Calculated properties

Compound; Space group; System; Functional; Remark; Result
Na2H3CO4F; P21/m; +2% biaxial strain in the (010) plane, other dimensions held; PBE+D3(BJ); -; calculated direct gap Eg,dir 5.168 eV
Ti4CoNiCu2; P4mm; +1.2% biaxial strain in the (110) plane; SevenNet-l3i5 (machine-learned potential); -; "energy relative to the unstrained structure 3.702 meV atom⁻¹; mean in-plane stress (negative in compression) 3.444 GPa"
Au4N3Br3; C2; -; PBE; -; formation enthalpy 0.87 eV atom⁻¹
rhombohedral Ba2PCl; R-3m; +4.5% strain along the [1-100] axis, no transverse cell relaxation; LDA; doubtful; static εr 19.5
monoclinic ZnMn2CdTe4; Cm; -; PBE; -; "directionally averaged hole effective mass (harmonic mean) 0.206 m_0; maximum local spin moment 4.799 μB"
tetragonal GeFCl; P4/nmm; -; PET-OMat-S (machine-learned potential); -; V/N 18.3 Å³ per atom
monoclinic ordered Sb2S1.5Te1.5; C2/m; ε_biax = -1% in the (001) plane; LDA; -; V/N 27.9 Å³ per atom
SrPbTiSnO6; Pmmm; at 2.5 GPa; PBE; -; V/N 13.0 Å³ per atom